DFT results

Crystal, Space group, Case, Theory, Remark, Result
NbIrCo4, F-43m, "neutral C interstitial, 24-atom cell, from the pure elements", HSE06 hybrid DFT, doubtful: it includes the strain energy of another functional's geometry, E_f 1.37 eV
Rh-Sn compound RhSn2, I4/mcm, "(101)-oriented surface, 6.4 Å thick film", PET-OMat-S (machine-learned potential), -, surface energy per unit area 0.82 J/m²
CrB-type scandium monosilicide, Cmcm, "(100)-oriented surface, 9.9 Å thick film", r2SCAN meta-GGA, -, density of states within about 0.2 eV of the Fermi energy 0.738 states/eV per atom
Ba-Mg-Zn compound BaMg6Zn4, P-6m2, "substitutional copper on the zinc site (Cu_Zn) (8-fold site), sublattice concentration 1/12", DFT (PBEsol), -, substitution energy 0.28 eV
Y2Fe2CSi2, C2/m, "neutral yttrium on the iron site (Y_Fe), supercell size: 28 atoms", r2SCAN meta-GGA, -, density of states within about 0.4 eV of the Fermi energy 0.510 states/eV per atom
Mg4NiO5 (magnesium nickel oxide), C2/m, "(100)-oriented surface, 4.3 Å thick film", vdW-DF2, doubtful: it includes the strain energy of another functional's geometry, surface energy per unit area 3.14 J/m²
Sr2ScPt4Zn3, P-4m2, "neutral Zn-on-Sc antisite, 40-atom cell, from the pure elements", r2SCAN meta-GGA, -, E_f 0.91 eV
Ta-Mo-Ir-Co compound TaMo3Ir8Co4, Cm, -, BLYP, -, density of states within about 0.4 eV of the Fermi energy 0.761 states/eV per atom
ordered Zn0.1Cd0.3Hg0.6S0.2Te0.8, Cm, -, Stillinger-Weber (force field), -, volume per atom 31.2 Å³ per atom
In2TeS4, I4/m, "(100)-oriented surface, 14.5 Å thick film", HISS+SOC, -, EA 4.35 eV
Ba-Mg-Ga-Al compound Ba2MgGa3Al4, P-4m2, "neutral aluminum vacancy (V_Al) (site 2 of 3), 30-atom simulation cell, with respect to the elemental phases", PET-OMat-S (machine-learned potential), -, E_f 0.82 eV
Lu-Zn-Sn compound LuZnSn2, P4/nmm, "(100)-oriented surface, 8.5 Å thick film", r2SCAN meta-GGA, -, average nearest-neighbor distance 2.835 Å; slab thickness between the outermost nuclei 6.906 Å; shortest nearest-neighbor distance 2.627 Å